Calculated properties

formula & case & method & remark & isotropic part of the zinc-67 hyperfine coupling [MHz] & ⁶⁷Zn anisotropic hyperfine constant b (A∥ = a + 2b) [MHz] \\
\hline
B4 zinc monoxide & Pd incorporated on the Zn sublattice (PdZn), charge +1, spin 3/2, about C3v symmetry, nucleus: Zn with 4 O at 1.95 to 2.01 Å, 3.3 Å from the atom with the most spin, mean of 6 alike & r2SCAN on HSE06 geometries & the isotropic part lacks core polarization & -2.32 & -0.44 \\